Calculated properties

Q: What does PET-OMAD-S (machine-learned potential) give for ZrPt₃Si₃Ge (space group No. 6) ((001) biaxial strain, ε = +2%)?
A: The energy relative to the unstrained cell is 8.348 meV/atom and the mean in-plane stress, positive in tension is 4.054 GPa.

Task: estimate the CHGNet 0.3.0+D3(BJ) (machine-learned potential) result for Y2O2Te (space group I4/mmm) (+1% biaxial strain in the (001) plane).
Answer: energy relative to the unstrained cell 1.884 meV/atom and mean in-plane stress, positive in tension 1.654 GPa

Task: estimate the PET-OMat-S+D3(BJ) (machine-learned potential) result for AgCu₇O₄ (space group No. 166) (-3% axial strain in the [11̄00] direction).
Answer: energy relative to the unstrained cell -1.372 meV/atom and uniaxial stress, positive in tension -0.531 GPa

Q: What does PET-OMAD-S (machine-learned potential) give for Ni₃PtSi₄ (space group No. 6) (-2.4% axial strain in the [001] direction)?
A: The energy relative to the unstrained cell is 3.167 meV/atom and the uniaxial stress, positive in tension is -3.353 GPa.

Q: What does GGA-PBE give for ordered Hf₀.₅Zr₁.₅Au₃In₃ (space group No. 121) ((001) biaxial strain, ε = -2.4%) (remark: doubtful)?
A: The energy relative to the unstrained cell is 11.34 meV/atom.

Task: estimate the PET-MAD-S 1.6 (machine-learned potential) result for ordered InTe₀.₅S₀.₅ (space group No. 69) ((001) biaxial strain, ε = -0.8%).
Answer: energy relative to the unstrained cell 0.655 meV/atom and mean in-plane stress, positive in tension -0.424 GPa

Q: What does GGA-PBEsol give for ordered Rb₄Sn₀.₅Ge₀.₅S₄ (space group No. 216) (+0.5% axial strain in the [001] direction)?
A: The energy relative to the unstrained cell is 0.048 meV/atom and the uniaxial stress, positive in tension is 0.125 GPa.

Q: What does PET-OMAD-S (machine-learned potential) give for Ge3Si3N8 (space group Cc) (-1.5% biaxial strain in the (100) plane)?
A: The energy relative to the unstrained cell is 6.117 meV/atom and the mean in-plane stress, positive in tension is -5.791 GPa.

Q: What does MACE-MPA-0 (machine-learned potential) give for ordered Ba₀.₅Sr₀.₅Zr₀.₅Ti₀.₅O₃ (space group No. 25) (+0.75% axial strain in the [001] direction)?
A: The energy relative to the unstrained cell is 0.291 meV/atom and the uniaxial stress, positive in tension is 0.863 GPa.

Q: What does SevenNet-l3i5+D3(BJ) (machine-learned potential) give for CuGaBr₄ (space group No. 12) (+1% axial strain in the [010] direction)?
A: The energy relative to the unstrained cell is 0.212 meV/atom and the uniaxial stress, positive in tension is 0.211 GPa.

Task: estimate the MACE-MPA-0 (machine-learned potential) result for GeSiN₂O (space group No. 4) ((010) biaxial strain, ε = -0.75%).
Answer: energy relative to the unstrained cell 1.004 meV/atom and mean in-plane stress, positive in tension -1.643 GPa

Task: estimate the LDA result for GeBiSbTe₄ (space group No. 160) (uniaxial [11̄00] strain of +2.4%, laterally clamped).
Answer: energy relative to the unstrained cell 4.782 meV/atom and uniaxial stress, positive in tension 2.018 GPa

Q: What does PET-OMAD-S (machine-learned potential) give for HfTaNb4N6 (space group Pm) (-3.6% uniaxial strain along [010], other dimensions held)?
A: The energy relative to the unstrained cell is 22.52 meV/atom and the uniaxial stress, positive in tension is -19.97 GPa.

Q: What does GGA-PBEsol give for cubic BaSnO₃ (-1% axial strain in the [001] direction)?
A: The energy relative to the unstrained cell is 1.205 meV/atom and the uniaxial stress, positive in tension is -2.567 GPa.

Task: estimate the r²SCAN result for cubic LaTiO₃ (space group No. 221) ((001) biaxial strain, ε = +2.4%) (remark: doubtful).
Answer: energy relative to the unstrained cell 13.43 meV/atom

Q: What does MACE-MPA-0 (machine-learned potential) give for wurtzite GaN (space group No. 186) ((0001) biaxial strain, ε = +4.5%)?
A: The energy relative to the unstrained cell is 52.35 meV/atom and the mean in-plane stress, positive in tension is 14.30 GPa.

Q: What does PBE+D3(BJ) give for ordered MoS₁.₅Se₀.₅ (space group No. 156) (-3% axial strain in the [11̄00] direction)?
A: The energy relative to the unstrained cell is 11.00 meV/atom and the uniaxial stress, positive in tension is -6.692 GPa.

Q: What does GGA-PBE give for HfTiO4 (space group P-421m) (-1.6% biaxial strain in the (110) plane) (remark: doubtful)?
A: The energy relative to the unstrained cell is 11.09 meV/atom.

Task: estimate the LDA result for cubic CsO₄Cl (space group No. 216) (+1% axial strain in the [110] direction).
Answer: energy relative to the unstrained cell 0.128 meV/atom and uniaxial stress, positive in tension 0.235 GPa

Q: What does r²SCAN give for SnSi7C8 (space group Pm) (+4.5% shear strain between [010] and [001])?
A: The energy relative to the unstrained cell is 10.32 meV/atom and the shear stress is 6.673 GPa.

Task: estimate the PET-OMAD-S (machine-learned potential) result for Pb₂SnNb₃O₉ (space group No. 164) (-2% axial strain in the [112̄0] direction).
Answer: energy relative to the unstrained cell 1.692 meV/atom and uniaxial stress, positive in tension -2.115 GPa

Task: estimate the MACE-MPA-0 (machine-learned potential) result for CoVO4 (space group Cmmm) (+1% biaxial strain in the (100) plane).
Answer: energy relative to the unstrained cell 1.891 meV/atom and mean in-plane stress, positive in tension 2.929 GPa

Q: What does PET-OMat-S (machine-learned potential) give for Mn2CoNiGe2 (space group P-6m2) (-1.5% biaxial strain in the (0001) plane)?
A: The energy relative to the unstrained cell is 6.360 meV/atom and the mean in-plane stress, positive in tension is -5.595 GPa.

Q: What does CHGNet 0.3.0 (machine-learned potential) give for Ti₄CrMoN₆ (space group No. 12) (+2.4% axial strain in the [100] direction)?
A: The energy relative to the unstrained cell is 1.848 meV/atom and the uniaxial stress, positive in tension is 2.600 GPa.

Q: What does MACE-MPA-0 (machine-learned potential) give for SnGe₄Si (space group No. 156) ((112̄0) biaxial strain, ε = -1.5%)?
A: The energy relative to the unstrained cell is 4.322 meV/atom and the mean in-plane stress, positive in tension is -1.906 GPa.

Q: What does PET-OMat-S (machine-learned potential) give for T′-phase La₂CuO₄ (+2.4% axial strain in the [110] direction)?
A: The energy relative to the unstrained cell is 6.029 meV/atom and the uniaxial stress, positive in tension is 5.542 GPa.

Q: What does MACE-MPA-0 (machine-learned potential) give for CoPtNi₆Si₄ (space group No. 6) (-0.8% axial strain in the [010] direction)?
A: The energy relative to the unstrained cell is 0.459 meV/atom and the uniaxial stress, positive in tension is -1.587 GPa.

Task: estimate the GGA-PBEsol result for MgTiGeO₅ (space group No. 38) ((100) biaxial strain, ε = +4.5%).
Answer: energy relative to the unstrained cell 44.30 meV/atom and mean in-plane stress, positive in tension 13.16 GPa

Q: What does GGA-PBEsol give for La2OSe2 (space group P21/c) (-1.6% biaxial strain in the (001) plane)?
A: The energy relative to the unstrained cell is 5.055 meV/atom and the mean in-plane stress, positive in tension is -2.108 GPa.

Q: What does LAK give for YSc₄N₅ (space group No. 71) ((100) biaxial strain, ε = -3%)?
A: The energy relative to the unstrained cell is 35.03 meV/atom and the mean in-plane stress, positive in tension is -15.48 GPa.

Q: What does GGA-PBEsol give for ordered PtGe₀.₅Si₀.₅ (space group No. 51) ((001) biaxial strain, ε = -2%) (remark: doubtful)?
A: The energy relative to the unstrained cell is 11.31 meV/atom.

Task: estimate the GGA-PBEsol result for WAl₄ (space group No. 8) (+1% axial strain in the [001] direction).
Answer: energy relative to the unstrained cell 0.983 meV/atom and uniaxial stress, positive in tension 2.086 GPa